amorphous Si3N4 with 4.3 NH2 and 4.3 NH per nm² versus amorphous SiO2 with 4.1 OH per nm², initial uptake of tricarbonyl(trimethylenemethane)ruthenium after the inhibitor acetylacetone (enol) (100 Pa; a full layer wherever it stays), precursor at 10 Pa by transition-state theory on optB88-vdW//r²SCAN+rVV10 (no better than guessing on published processes) (remark: r2SCAN+rVV10 missed its lab check on sticking probabilities; first steps on ideal surfaces, not a film's selectivity; one patch of a glass that a learned potential made; the reference surface relaxed to a lower form; the slab has a lower form; this approach missed its lab check on selectivity) => log10 of the uptake rate on Si3N4 over that on SiO2 (150 °C) -15.0